DFT results

| Formula | Space group | Functional | Remark | ΔE relative to R3m [meV per atom] |
|---|---|---|---|---|
| GaS | R-3m | LDA | doubtful: it includes the strain energy of another functional's geometry | 6.58 |